Simulation summary

1. gaseous Sn(NH2NH)(CH3)3: ωB97X-D3(BJ) net dipole moment 1.36 D
2. gaseous Ti(OH)3Cl: ωB97X-D3(BJ) net dipole moment 3.62 D
3. gaseous Ni(CH3CH(CH3)O)(acac), acac: acetylacetonate: ωB97X-D3(BJ) net dipole moment 3.74 D
4. gaseous Sc(SiH3)CpCl: ωB97X-D3(BJ) net dipole moment 3.96 D
5. gaseous Pr(diglyme)(hfac)3, from the crystal with space group P21/c, 4 formula units per primitive cell, an ordered model of a disordered crystal: rev-vdW-DF2 permanent electric dipole moment (μ) 8.97 D, average length of the Pr–O bonds 2.514 angstrom
6. gaseous Al(CH3O)2Cl: ωB97X-D3(BJ) net dipole moment 0.19 D
7. gaseous ZrH3Cl: ωB97X-D3(BJ) net dipole moment 0.73 D
8. gaseous CoH(SiH3)2(PF3)3: ωB97X-D3(BJ) net dipole moment 0.83 D
9. gaseous W(PH2)Br4: ωB97X-D3(BJ) net dipole moment 1.91 D
10. gaseous SiCl2(CH2CH3)2: ωB97X-D3(BJ) net dipole moment 2.41 D
11. gaseous SbH(NEtMe)2, name: bis(ethylmethylamido)hydridoantimony: ωB97M-V without VV10//ωB97X-D3(BJ) net dipole moment 0.84 D
12. gaseous Sc(Me-amd)2(CH3O), Me-amd: N,N'-dimethylacetamidinate: ωB97X-D3(BJ) net dipole moment 2.51 D